- CsPCl₆ in C2/c, no. 15: r²SCAN+rVV10 total magnetic moment per atom 0.0 Bohr magnetons per atom
- Rb2Ge2O5 in R-3c: r²SCAN+rVV10 total magnetic moment per atom 0.0 Bohr magnetons per atom
- Li2Mg2TeO6 in C2/m: DFT-r2SCAN total magnetic moment per atom 0.0 Bohr magnetons per atom
- Ca₃CCl in Pm3̄m, no. 221: DFT-r2SCAN total magnetic moment per atom 0.0 Bohr magnetons per atom
- Ba2Be(PO4)2 in Pc: DFT-r2SCAN total magnetic moment per atom 0.0 Bohr magnetons per atom
- Mo5Re3 in P42/nnm: DFT-r2SCAN total magnetic moment per atom 0.0 Bohr magnetons per atom
- HfPt₅Si in P4/mmm, no. 123: DFT-PBEsol total magnetic moment per atom 0.0 Bohr magnetons per atom
- RbK2Cu3P2 in R-3m: DFT-r2SCAN total magnetic moment per atom 0.0 Bohr magnetons per atom